{"formula": "PtSiSr", "sg": "P213", "xc": "DFT-r2SCAN", "magnetic moment [μB/atom]": 0.0}
{"formula": "CrCs2MnS4", "sg": "Imm2", "xc": "DFT-r2SCAN", "largest local moment [Bohr magnetons]": 3.92, "magnetization [T]": 0.14, "E(lowest non-FM order) − E(FM) [meV per magnetic atom]": -82}